DFT results

Crystal	Symmetry	Case	Method	Mean distance to the nearest neighbour [Å]	Distance between the film's outermost nuclei [Å]	Shortest distance between two atoms [Å]
monoclinic InGaAlN3	P2_1	(001) face, 14.7 Å thick film	PBEsol	1.917	13.38	1.791
tetragonal GeSiO4	P-42_1m	(100) face, 8.6 Å thick film	PBEsol	1.769	8.381	1.704
rhombohedral BaPb3	R-3m	(0001) face, 22.6 Å thick film	LDA	3.319	19.46	3.164
rhombohedral GaF3	R-3c	(10-10) face, 4.3 Å thick film	PBEsol	1.868	4.897	1.776